First-principles data

BiO(PO4) (P212121) by r2SCAN → magnetic moment per atom 0.00 μ_B/atom
AlAgGeTe$_{4}$ (I$\bar{4}$, no. 82) by perturbation theory (r2SCAN) → electronic contribution to the dielectric constant as entered in AMSET 10.2